{"formula": "GaPt2Sc", "sg": "I4/mmm, tetragonal", "xc": "HSE", "volume [Å³ per atom]": 15.8}
{"formula": "TiTaWAl", "sg": "F-43m", "xc": "PET-OMAD-S (machine-learned potential)", "volume [Å³ per atom]": 16.0}
{"formula": "zinc-blende AlP", "sg": "F-43m", "xc": "LAK", "volume [Å³ per atom]": 20.8}
{"formula": "Al3In3NP5", "sg": "P3m1, trigonal", "case": "+1.5% uniaxial strain parallel to [1-100]", "xc": "r²SCAN", "volume [Å³ per atom]": 21.5}
{"formula": "As2Ni2Ta", "sg": "P-3m1, trigonal", "xc": "HSE", "volume [Å³ per atom]": 15.0}
{"formula": "O8Pb3Si", "sg": "Cmmm, orthorhombic", "xc": "LDA", "volume [Å³ per atom]": 12.0}
{"formula": "TiAg2", "sg": "P4/nmm", "xc": "OFR2", "volume [Å³ per atom]": 16.8}
{"formula": "Ba3CuN2O", "sg": "P4/mmm", "xc": "r²SCAN", "volume [Å³ per atom]": 21.3}